Computed values

NaSbTe2 [R-3m], temperature: 300
functional: Boltzmann equation in PET-MAD, on a structure that the potential relaxed and DFT didn't
mode-averaged relative phonon linewidth ⟨Γ/ω⟩ (MLFF + BTE, 300 K): 9.80 %

monoclinic Ba8Bi4O3 [C2]
functional: r2SCAN+rVV10
shear modulus: 15 GPa
elastic modulus: 39 GPa

CsYHgSe3 [Cmcm]
functional: hybrid DFT (HSE06)
formation energy from the elements: -1.42 eV/atom

monoclinic SrCaLaBiO6 [P2_1]
functional: an optimally tuned hybrid (PBE-based, with a spin-orbit correction)
calculated E_g^dir − E_g (optimally tuned hybrid): 0.18 eV

orthorhombic AgMg2InS4 [Pmn2_1], temperature: 600, bands: hse06, carriers: electrons, doping: 19
functional: AMSET without the carriers' screening of phonons (r2SCAN's bands fitted to HSE06's, with spin-orbit coupling)
electron mobility at 600 K (AMSET): 50 cm2/V·s
second-best-axis μ_n at 600 K computed with AMSET: 51 cm2/V·s
fraction of electron scattering due to polar phonons in the pure crystal at 600 K: 94 %
polar optical phonon scattering rate of electrons in the pure crystal at 600 K: 123.6 per ps
μ_n from AMSET at 600 K and 10¹⁹ electrons/cm³: 39 cm2/V·s
electron conductivity σ_n at 600 K (10¹⁹ electrons/cm³, AMSET): 62 S/cm

BeTe [F-43m]
functional: DFT (r2SCAN)
phononic thermal conductivity κ_ph parallel to the crystallographic a axis at 300 K from the BTE at the r2SCAN level: 77.79 W/(m·K)
BTE-calculated b-direction phonon thermal conductivity κ_ph at 300 K in r2SCAN: 77.79 W/(m·K)
lattice contribution to the c-axis thermal conductivity at 300 K from Boltzmann transport theory at the r2SCAN level: 77.79 W/(m·K)
Λ at κ_cum/κ_L = 0.5 (r2SCAN phonon BTE, 300 K): 164.3 nm
average lattice thermal conductivity κ_L at 300 K without isotope scattering (Boltzmann transport equation, r2SCAN): 154.48 W/(m·K)
τ_4ph⁻¹/τ_tot⁻¹ for heat-carrying modes (r2SCAN-BTE, T = 300 K): 10.1 %

orthorhombic CsGdSiS4 [P2_12_12_1], gap: HSE06, wavelength: 193, period: 100, width: 30, height: 150
functional: an index that was given by hand
remark: with an index that was given by hand
WGP ER (λ = 193 nm): 26.1 dB
transmission of the wire grid at 193 nm: 26 %
n_film(193 nm): 2.58
k_film(193 nm): 0.75

tetragonal ZnIn2SnP4 [I-42m]
functional: Boltzmann equation in r2SCAN
off-diagonal share of the lattice thermal conductivity at 300 K from r2SCAN Boltzmann transport: 0.18 %
highest-to-lowest directional ratio of lattice thermal conductivity κ_l at 300 K obtained by solving the BTE with r2SCAN force constants: 1.02
smallest eigenvalue of the κ_L tensor at 300 K (r2SCAN-BTE): 38.19 W/(m·K)
mean fractional phonon linewidth at T = 300 K from r²SCAN Boltzmann transport calculations: 0.33 %
direction-averaged lattice contribution to the thermal conductivity at 300 K from Boltzmann transport theory at the r2SCAN level: 38.47 W/(m·K)
isotropically averaged lattice contribution to the thermal conductivity for a crystallite size of 20 nm at 300 K (DFT, r2SCAN): 3.86 W/(m·K)

monoclinic RhSbAs [P2_1/c]
functional: r2SCAN+rVV10
formation energy from the elements: -0.57 eV/atom

triclinic RuSi4P4 [P1]
functional: DFT (r2SCAN)
crystallographic density D_x: 3.70 g/cc
decomposition energy (negative if stable): -75 meV/atom
atomisation energy per atom: 4.69 eV/atom

(110) orthorhombic Fe5Ir3 surface [Cmmm]
functional: r2SCAN+rVV10
surface energy per unit area: 3.03 J/m2

NaAu4Ga2 [P21/c], (10-1) surface
functional: DFT (r2SCAN)
surface energy per unit area: 0.71 J/m2

monoclinic Ac5Rh2O12 [C2/m]
functional: DFT (r2SCAN)
magnetic moment per atom: 0.00 μ_B/atom

orthorhombic Ba2ZnAs2 [Ibam]
functional: MPB, on r2SCAN with the gap of HSE06
shortest wavelength with anomalous dispersion in a waveguide: 1148 nm

stannite-type Cu2CdSnTe4
functional: DFT (r2SCAN)
formation energy from the elements: -0.27 eV/atom

tetragonal CsBa2Bi2O7 [I4mm]
functional: DFT (r2SCAN)
formation energy from the elements: -1.87 eV/atom